Simulation summary

compound  case  functional  remark  Ga 2p XPS binding energy shift vs. the mean over Ga atoms in the defect-free film [eV]
amorphous InGaZnO4 quenched at 270 K/ps  Ga atom (neighbours O at 1.88, 1.88, 1.93, 1.99 and 2.02 Å; nearest metal Ga at 2.86 Å), defect-free, melt-quenched sample 4  LAK ΔSCF on r2SCAN geometries  not checked against measurements; a learned potential made the glass  0.27